{"formula": "Ti₈ON₄(001) slab", "sg": "P4̄m2", "case": "terminated by Ti₂N over Ti", "xc": "DFT (r2SCAN)", "vacuum work function [eV]": 3.54}
{"formula": "YbMn₄Al₈(110) slab", "sg": "I4/mmm", "case": "terminated by 2 Mn over 2 Al", "xc": "DFT (r2SCAN)", "vacuum work function [eV]": 4.25}
{"formula": "BaVO₃(111) slab", "sg": "Pm3̄m", "case": "terminated by BaO₃ over V", "xc": "DFT (r2SCAN)", "vacuum work function [eV]": 2.92}
{"formula": "LuNiSn₄(010) slab", "sg": "Cmmm", "case": "terminated by a half layer of Sn over Ni", "xc": "DFT (r2SCAN)", "vacuum work function [eV]": 4.57}
{"formula": "Au₃SnSb₂(101) slab", "sg": "I4/mmm", "case": "terminated by a half layer of Sb over Au", "xc": "DFT (r2SCAN)", "vacuum work function [eV]": 4.69}
{"formula": "Sc₅SiSe₄(100) slab", "sg": "I4/m", "case": "terminated by ScSe over ScSi", "xc": "DFT (r2SCAN)", "vacuum work function [eV]": 3.26}
{"formula": "Pt5Ga3", "sg": "Cmmm", "case": "(010) surface, ending in half a plane of Pt over Ga", "xc": "DFT (r2SCAN)", "vacuum work function [eV]": 4.54}
{"formula": "YCu₂(001) slab", "sg": "Imma", "case": "terminated by 2 Cu over Y", "xc": "DFT (r2SCAN)", "vacuum work function [eV]": 3.95}
{"formula": "UNi₄Sn(111) slab", "sg": "F4̄3m", "case": "terminated by 3 Ni over U", "xc": "DFT (r2SCAN)", "vacuum work function [eV]": 4.85}
{"formula": "La₂Ni₇(101̄1) slab", "sg": "R3̄m", "case": "terminated by Ni over La", "xc": "DFT (r2SCAN)", "vacuum work function [eV]": 3.52}
{"formula": "ZrCoGa", "sg": "P-62m", "case": "(10-10) surface, ending in half a plane of ZrCoGa over Ga", "xc": "DFT (r2SCAN)", "vacuum work function [eV]": 3.98}
{"formula": "Sn₂TaNbS₄(101̄1) slab", "sg": "P6̄m2", "case": "terminated by Ta over S", "xc": "DFT (r2SCAN)", "vacuum work function [eV]": 4.17}
{"formula": "NbP(103) slab", "sg": "I4₁md", "case": "terminated by Nb over NbP", "xc": "DFT (r2SCAN)", "vacuum work function [eV]": 3.80}
{"formula": "NbW5", "sg": "Cmmm", "case": "(010) surface, ending in half a plane of NbW over 2 W", "xc": "DFT (r2SCAN)", "vacuum work function [eV]": 3.53}
{"formula": "MgRh₆As₄(112̄0) slab", "sg": "P6̄m2", "case": "terminated by MgRh₂As₂ over Rh", "xc": "DFT (r2SCAN)", "vacuum work function [eV]": 4.51}
{"formula": "hexagonal Mn₃Ge(101̄0) slab", "case": "terminated by MnGe over 2 Mn", "xc": "DFT (r2SCAN)", "vacuum work function [eV]": 4.20}
{"formula": "skutterudite Co₂Ge₃S₃(011̄2) slab", "sg": "R3̄", "case": "terminated by Ge₂S₂ over Co₂GeS", "xc": "DFT (r2SCAN)", "vacuum work function [eV]": 4.83}
{"formula": "Zr₅C₄N(101̄1) slab", "sg": "R3̄m", "case": "terminated by a half layer of N over Zr", "xc": "DFT (r2SCAN)", "vacuum work function [eV]": 3.55}
{"formula": "SrCaAu4", "sg": "P6/mmm", "case": "(10-10) surface, ending in 2 Au over SrCa", "xc": "DFT (r2SCAN)", "vacuum work function [eV]": 4.27}
{"formula": "AgSn2Sb3", "sg": "Cc", "case": "(11-1) surface, ending in AgSn over 2 Sb", "xc": "r²SCAN+rVV10", "vacuum work function [eV]": 4.64}
{"formula": "α-Ti₂Se(100) slab", "case": "terminated by Se over TiSe", "xc": "DFT (r2SCAN)", "vacuum work function [eV]": 3.88}
{"formula": "Sr₂Cu₃O₄Br₂(112) slab", "sg": "I4/mmm", "case": "terminated by Cu₂O₂ over Sr", "xc": "DFT (r2SCAN)", "vacuum work function [eV]": 4.37}
{"formula": "TiTaGaC(0001) slab", "sg": "P6₃mc", "case": "terminated by Ga over Ta", "xc": "DFT (r2SCAN)", "vacuum work function [eV]": 4.25}
{"formula": "Ca₅Zn₃(101) slab", "sg": "I4/mcm", "case": "terminated by Ca over Ca and Zn", "xc": "DFT (r2SCAN)", "vacuum work function [eV]": 2.67}
{"formula": "BaLaPd₄Sn₂(0001) slab", "sg": "P6̄m2", "case": "terminated by Ba over Pd", "xc": "DFT (r2SCAN)", "vacuum work function [eV]": 2.57}
{"formula": "La₂NiGa₁₀(001) slab", "sg": "I4/mmm", "case": "terminated by Ga over 2 Ga and Ga", "xc": "DFT (r2SCAN)", "vacuum work function [eV]": 4.39}
{"formula": "Ho₆Ni₂Sn(011) slab", "sg": "Immm", "case": "terminated by Ho over Ni", "xc": "DFT (r2SCAN)", "vacuum work function [eV]": 2.99}
{"formula": "NdOs₄B₄(100) slab", "sg": "P4₂/n", "case": "terminated by B over B and Os", "xc": "DFT (r2SCAN)", "vacuum work function [eV]": 5.11}
{"formula": "TbNi2B2", "sg": "C2/c", "case": "(101) surface, ending in NiB over Tb", "xc": "DFT (r2SCAN)", "vacuum work function [eV]": 3.84}
{"formula": "Cs₉Tl₄O₃(211) slab", "sg": "I23", "case": "terminated by Cs over Cs and 2 Cs", "xc": "DFT (r2SCAN)", "vacuum work function [eV]": 1.66}
{"formula": "MnU₂N₃(101) slab", "sg": "Immm", "case": "terminated by U over N", "xc": "DFT (r2SCAN)", "vacuum work function [eV]": 2.35}
{"formula": "SrRhGe₃(001) slab", "sg": "I4mm", "case": "terminated by Sr over Ge", "xc": "DFT (r2SCAN)", "vacuum work function [eV]": 2.33}